According to PBE0@PBE, Zn7MgO8 (Cm) has a calculated minimum direct band gap of 3.589 eV. According to HSE06@PBE, CdZnTe2 (P3m1) has a calculated band gap of 1.4 eV. Experiment gives SiS2 (Ibam) a formation enthalpy of -250.6 kJ/mol (298 K). According to HSE06+D3(BJ), SiS2 (P6322) (remark: doubtful: it includes the strain energy of another functional's geometry) has an E_f of -0.5 eV per atom. At the HSE06 level, Ti3SiB (Cmcm) (pressure: 2 GPa) shows a near-Fermi-level density of states (DOS, window half-width ≈ 0.2 eV) of 0.478 states/eV per atom.